Calculated properties

## cubic GaAs, sulfur–hydrogen defect pair (S_As–H_i), charge +1, spin 1/2, about C3v symmetry, nucleus: As with 4 Ga at 2.44 to 2.45 Å, 8.52 Å from the atom with the most spin, mean of 3 alike
DD-PBE0 on HSE06 geometries results
remark: this charge is never the stable one; the isotropic part lacks core polarization
isotropic part of the ⁷⁵As hyperfine interaction: 22.9 MHz
b(⁷⁵As) (anisotropic hf term, A∥ = a + 2b): 4.99 MHz